[HSE06 ΔSCF on r2SCAN geometries] reduced-density amorphous InGaZnO4 (ρ = 5.53 g cm⁻³), random atom, in the absence of defects (remark: not checked against measurements; a learned potential made the glass): O 1s core-level shift (CLS) averaged over 64 sites and referenced to the mean O binding energy in the defect-free film = 0.01 eV, ΔBE(O 1s) relative to the O mean in the defect-free film (min of 64 sites) = -0.85 eV, O 1s core-level shift (CLS) from the mean O 1s BE of the defect-free film, maximum across 64 sites = 0.90 eV, 1-standard-deviation spread of the O 1s XPS chemical shift over 64 sites = 0.37 eV, ΔEB(O 1s) averaged over the 5 sites with a first coordination shell of 2 Ga and 1 Zn, measured from the mean O value in the film without defects = 0.17 eV, ΔEB(O 1s) averaged over the 5 sites with a first coordination shell of 1 Ga and 2 Zn, measured from the mean O value in the film without defects = -0.25 eV